We ran scalar-relativistic LDA on a pair of neutral K and Tl atoms in vacuum (lowest electronic state found, relative to the separate atoms) (remark: not checked against measurements; lacks spin-orbit coupling, which matters here) and found that its interaction energy ΔE_int at 1 Å is 175.4 eV, its interaction energy ΔE_int at 1.1 Å is 116.9 eV, its interaction energy ΔE_int at 1.2 Å is 79.20 eV, its interaction energy ΔE_int at 1.3 Å is 54.21 eV, its interaction energy ΔE_int at 1.4 Å is 37.41 eV and its interaction energy ΔE_int at 1.5 Å is 25.98 eV.
When a pair of neutral Ag and Bi atoms in vacuum (lowest electronic state found, relative to the separate atoms) is calculated with scalar-relativistic LDA (remark: not checked against measurements; lacks spin-orbit coupling, which matters here), the interaction energy ΔE_int at 1.2 Å is 138.5 eV, the interaction energy ΔE_int at 1.3 Å is 89.24 eV, the interaction energy ΔE_int at 1.4 Å is 57.04 eV, the interaction energy ΔE_int at 1.5 Å is 35.97 eV, the interaction energy ΔE_int at 1.6 Å is 22.29 eV and the interaction energy ΔE_int at 1.8 Å is 7.576 eV.
We ran scalar-relativistic ωB97M-V on a pair of neutral V and Ge atoms in vacuum (lowest electronic state found, relative to the separate atoms) (remark: not checked against measurements) and found that its interaction energy ΔE_int at 2 Å is -0.563 eV and its interaction energy ΔE_int at 2.2 Å is -1.370 eV.
We ran scalar-relativistic LDA on an isolated pair of neutral Mn and Br atoms (lowest electronic state found, relative to the separate atoms) (remark: not checked against measurements) and found that its interaction energy ΔE_int at 0.25 Å is 9123.7 eV, its interaction energy ΔE_int at 0.3 Å is 5980.6 eV, its interaction energy ΔE_int at 0.35 Å is 4084.2 eV, its interaction energy ΔE_int at 0.4 Å is 2769.6 eV, its interaction energy ΔE_int at 0.45 Å is 1941.8 eV and its interaction energy ΔE_int at 0.5 Å is 1409.0 eV.
When a pair of neutral B and Lu atoms in vacuum (lowest electronic state found, relative to the separate atoms) is calculated with scalar-relativistic MP2 (remark: not checked against measurements), the interaction energy ΔE_int at 1.1 Å is 23.01 eV, the interaction energy ΔE_int at 1.2 Å is 14.05 eV, the interaction energy ΔE_int at 1.3 Å is 8.631 eV, the interaction energy ΔE_int at 1.4 Å is 5.193 eV, the interaction energy ΔE_int at 1.5 Å is 2.936 eV and the interaction energy ΔE_int at 1.6 Å is 1.464 eV.
When a pair of neutral K and Tc atoms in vacuum (lowest electronic state found, relative to the separate atoms) is calculated with scalar-relativistic r²SCAN (remark: not checked against measurements; r2SCAN's free Tc atom has a configuration that isn't the lowest in CCSD(T)), the interaction energy ΔE_int at 2.6 Å is -0.399 eV.
We ran scalar-relativistic PBE0 on a pair of neutral Sc and Os atoms in vacuum (lowest electronic state found, relative to the separate atoms) (remark: not checked against measurements) and found that its interaction energy ΔE_int at 0.7 Å is 653.7 eV, its interaction energy ΔE_int at 0.8 Å is 375.9 eV and its interaction energy ΔE_int at 0.9 Å is 219.6 eV.
We ran scalar-relativistic CCSD(T) on a pair of neutral Mn and Sb atoms in vacuum (lowest electronic state found, relative to the separate atoms) (remark: not checked against measurements) and found that its interaction energy ΔE_int at 2.4 Å is -0.303 eV.
We ran scalar-relativistic PBE0 on a pair of neutral Ar and Nb atoms in vacuum (lowest electronic state found, relative to the separate atoms) (remark: not checked against measurements) and found that its interaction energy ΔE_int at 0.25 Å is 7993.6 eV, its interaction energy ΔE_int at 0.3 Å is 5263.9 eV, its interaction energy ΔE_int at 0.35 Å is 3673.4 eV, its interaction energy ΔE_int at 0.4 Å is 2579.8 eV, its interaction energy ΔE_int at 0.45 Å is 1835.5 eV and its interaction energy ΔE_int at 0.5 Å is 1347.3 eV.
We ran scalar-relativistic r²SCAN on a pair of neutral Ag and Re atoms in vacuum (lowest electronic state found, relative to the separate atoms) (remark: not checked against measurements; lacks spin-orbit coupling, which matters here) and found that its interaction energy ΔE_int at 1.8 Å is 7.032 eV, its interaction energy ΔE_int at 2 Å is 1.919 eV, its interaction energy ΔE_int at 2.2 Å is -0.231 eV and its interaction energy ΔE_int at 2.4 Å is -1.036 eV.
We ran scalar-relativistic CCSD(T) on a pair of neutral Zn and Ir atoms in vacuum (lowest electronic state found, relative to the separate atoms) (remark: not checked against measurements; lacks spin-orbit coupling, which matters here) and found that its interaction energy ΔE_int at 2.2 Å is -0.561 eV.
When a pair of neutral O and In atoms in vacuum (lowest electronic state found, relative to the separate atoms) is calculated with scalar-relativistic Hartree-Fock (remark: not checked against measurements), the interaction energy ΔE_int at 1.8 Å is -0.918 eV.
We ran scalar-relativistic CCSD(T) on a pair of neutral Kr and Ru atoms in vacuum (lowest electronic state found, relative to the separate atoms) (remark: not checked against measurements) and found that its interaction energy ΔE_int at 3 Å is 0.075 eV and its interaction energy ΔE_int at 3.25 Å is 0.020 eV.
We ran scalar-relativistic MP2 on a pair of neutral Ga and Ge atoms in vacuum (lowest electronic state found, relative to the separate atoms) (remark: not checked against measurements) and found that its interaction energy ΔE_int at 0.7 Å is 507.4 eV, its interaction energy ΔE_int at 0.8 Å is 296.6 eV, its interaction energy ΔE_int at 0.9 Å is 170.6 eV, its interaction energy ΔE_int at 1 Å is 101.8 eV, its interaction energy ΔE_int at 1.1 Å is 62.50 eV and its interaction energy ΔE_int at 1.2 Å is 39.16 eV.
When a pair of neutral Si and Te atoms in vacuum (lowest electronic state found, relative to the separate atoms) is calculated with scalar-relativistic Hartree-Fock (remark: not checked against measurements), the interaction energy ΔE_int at 1.2 Å is 58.48 eV, the interaction energy ΔE_int at 1.3 Å is 39.88 eV, the interaction energy ΔE_int at 1.4 Å is 26.57 eV, the interaction energy ΔE_int at 1.5 Å is 16.96 eV, the interaction energy ΔE_int at 1.6 Å is 10.10 eV and the interaction energy ΔE_int at 1.8 Å is 2.063 eV.
When the Sn + Sn system (two neutral atoms in free space) (lowest electronic state found, relative to the separate atoms) is calculated with scalar-relativistic r²SCAN (remark: not checked against measurements), the interaction energy ΔE_int at 1.4 Å is 47.98 eV, the interaction energy ΔE_int at 1.5 Å is 31.00 eV, the interaction energy ΔE_int at 1.6 Å is 19.87 eV, the interaction energy ΔE_int at 1.8 Å is 7.523 eV, the interaction energy ΔE_int at 2 Å is 1.984 eV and the interaction energy ΔE_int at 2.2 Å is -0.759 eV.